Simulation summary

| formula | space group | system | functional | remark | isotropic component of the ⁹¹Zr hyperfine tensor [MHz] |
|---|---|---|---|---|---|
| monoclinic zirconia | P2_1/c | (N(O)–Ti(Zr)) defect complex, charge +2, spin 1/2, on the O site with 3 Zr at a mean 2.09 Å, about C1 symmetry, nucleus: Zr with 6 O at 2.05 to 2.27 Å and 1 N at 2.37 Å, 2.37 Å from the atom with the most spin | r2SCAN on HSE06 geometries | hardly checked against measurements for such a metal; the isotropic part is numerically unsure by about 3 MHz; the isotropic part lacks core polarization; in a test radical the isotropic part was over 25% off the all-electron value | 7.51 |